Calculated properties

yttrium-doped ZrO2 in the polar Pca2_1 phase, Y on 6.25% of cation sites with compensating V_O on 1.56% of O sites, polar-phase (001) in-plane lattice, ε_∥ = 0%, this phase in its lowest-energy epitaxial orientation, single quasirandom Zr30Y2O63 supercell; PBEsol (remark: not checked against measurements); ΔE relative to the polar Pca2_1 film 0.0 meV per formula unit
bare W(110), Cl atom (bonded to Si, and to W of the surface; one of 3 alike) of intact adsorbed SiHCl3, coverage 0.88 per nm²; r2SCAN on r2SCAN+rVV10 geometries (remark: at best metastable, as a reacted form is lower); Bader atomic charge q(Cl) in the electronic ground state -0.77 e; final-state Bader charge of Cl, including the core-hole charge -0.17 e; gain in QTAIM electron population of the adsorbate due to the core hole (exaggerates the charge transfer) 0.53; spread of the Cl 2p3/2 initial-state shifts across like atoms (highest minus lowest) 0.07 eV
O vacancy near the a-Al2O3/c-In2O3(001) (bixbyite) interface, 0.0 Å into the bixbyite In2O3 from interface 1, total charge 0, reaction: the O vacancy + H2 → 2 H on its cations; HISS (remark: one path at one site in one model; not checked against measurements); E_a (forward) 0.93 eV; reverse energy barrier 1.17 eV; ΔE = E_final − E_initial -0.24 eV
glassy InGaZnO4, In atom (bonded to 6 O at 2.13 to 2.20 Å), defect-free quenched configuration #7; HSE06 on r2SCAN geometries (remark: such values missed their lab check, which had only other elements; a learned potential made the glass); C_Q(¹¹⁵In) 201 MHz
pair of neutral Rb and Sr atoms in vacuum, lowest-lying state found, classical elastic scattering, repulsive part of the interaction, vs. relative kinetic energy; scalar-relativistic CCSD(T) (remark: not checked against measurements); transport cross-section σ_tr at E = 100 eV 5.40 Å²; transport cross-section σ_tr at E = 300 eV 3.14 Å²; transport cross-section σ_tr at E = 1000 eV 1.58 Å²
amorphous In-Ga-Zn oxide (In:Ga:Zn = 5:1:6), O atom (neighbours Ga at 1.86 Å (which has 4 O), Zn at 1.99 Å (4 O), Zn at 2.05 Å (4 O), Zn at 2.14 Å (4 O)), defect-free, quenched sample 3, 1 eV broadening, energy scale calibrated to ZnO's measured peak; r2SCAN with half a core hole (remark: not checked against measurements; a learned potential made the glass); O K-edge peak absorption cross section (single peak) 1.78 Mb
NH2/NH-terminated amorphous Si3N4 (4.3 NH2/nm², 4.3 NH/nm²), reaction [C7H5O2]* + HfCl4 → Cl* + [C7H5O2]HfCl3 at a full inhibitor layer of benzoic acid (bound by PhCOOH + NH2* → C7H5O2* + NH3; 4.3 per nm²), surface cell area 1.16 nm²; r2SCAN+rVV10 (remark: one patch of a glass that a learned potential made; the slab has a lower form); reacting Hf-O distance at the transition state 2.15 Å; reacting Cl-Si distance at the transition state 2.20 Å; reacting Hf-Cl distance at the transition state 2.55 Å; reacting O-Si distance at the transition state 2.14 Å
aqueous cleavage of the Hf-N bond of Hf(NH2)3-NHHf(NH2)3 (a cluster model of a nitrogen-rich nitride of Hf) by water, model with 3 extra explicit waters, bond hydrolysis in pure water; r2SCAN-D4/SMD//B3LYP-D4 (remark: this method missed its lab check; includes the metal's uptake of water; the metal may hold too few waters; forms with a further bridge, which can be much lower, were left out); complexation free energy at 25 °C (reactant complex minus separated reactants) -402.1 kJ/mol; relative Gibbs free energy of the Hf–N cleavage TS at 25 °C (separated reactants = 0) -358.0 kJ/mol; Gibbs free energy change from the separated reactants to the product complex at 25 °C -366.6 kJ/mol
gas-phase oxidative addition Rh(MeCp) + H2O → RhH(MeCp)(OH); CCSD(T)//ωB97X-D3(BJ) (remark: the same calculation in ωB97M-V missed its lab check on activation energies; its basis overbinds saddles with such heavy atoms, so the barrier is probably too low); enthalpic barrier at 298 K from infinitely separated reactants along the singlet reaction path -2.2 kJ/mol
gas-phase dissociative ionization e⁻ + GeHMeCl → GeHCl + CH3⁺ + 2 e⁻; PBE0-D3(BJ)//ωB97X-D3(BJ) (remark: not checked against measurements); thermochemical threshold at 0 K 11.82 eV
nitrogen substituting for oxygen in amorphous Ga2O3, at the oxygen site whose three bonds to gallium measured 1.79, 1.86 and 1.98 Å before defect formation; HSE06 (relaxed in HSE06) (remark: a learned potential made the glass; not checked against measurements, and a related check on crystals missed; one site in one model); effective correlation energy U_eff 0.91 eV
ZB InAs, Si_i, defect charge +2, concentration 1e20 cm⁻³, carrier-phonon scattering not included; HSE06 (partly with r2SCAN force constants) + T-matrix and Boltzmann transport (remark: the same calculation in r2SCAN missed its lab check on dopants that give free carriers; the defect's scattering is probably a little low); avg. phonon-defect scattering rate (ΔIFC only, f = 0.5 THz) 0.016 ns⁻¹; avg. phonon-defect scattering rate (ΔIFC only, f = 1 THz) 1.2 ns⁻¹; avg. phonon-defect scattering rate (ΔIFC only, f = 1.5 THz) 38 ns⁻¹; avg. phonon-defect scattering rate (ΔIFC only, f = 2 THz) 89 ns⁻¹
Ba (Cmcm), r2SCAN structure, axes a < c < b; HSE06 (remark: the structure isn't fully relaxed; the lattice has imaginary phonons at 295 K in one or more functionals); specific Sharvin conductance, (111) plane 0.206 ×10¹⁵ S/m²
m-Hf0.5Zr0.5O2 (space group P21/c) with substitutional La at 6.25% and Y at 6.25% of cation sites plus charge-compensating vacancies at 3.12% of O sites, fully relaxed, single Hf14Zr14La2Y2O62 SQS; r2SCAN+rVV10; monoclinic cell angle 98.1 deg; average volume per cation 35.45 Å³
amorphous multicomponent oxide with In, Ga and Zn cations in a mole ratio of 2:1:3, In atom (neighbours O at 1.99, 2.03, 2.10 and 2.13 Å; nearest metal Zn at 3.16 Å; 2.36 Å from the defect) at an O vacancy (charge +2; the missing O was bonded to 1 In, 1 Ga and 2 Zn; nearest metals Zn at 2.1 Å, Zn at 2.2 Å, In at 2.4 Å, Ga at 2.5 Å and In at 3.0 Å); LAK on r2SCAN geometries (remark: such values missed their lab check, which had only other elements; a learned potential made the glass); C_Q(¹¹⁵In) -377 MHz; electric field gradient asymmetry parameter 0.57
the gas-phase reaction Hf(nPr)(OMe)3 → HfH(OMe)3 + propene; transition-state theory on r2SCAN-D4//PBE0-D3(BJ) (remark: not checked against measurements); log10 of the high-pressure-limit rate constant in s⁻¹ at 200 °C -1.7; log10 of the high-pressure-limit rate constant in s⁻¹ at 300 °C 0.9; log10 of the high-pressure-limit rate constant in s⁻¹ at 400 °C 2.8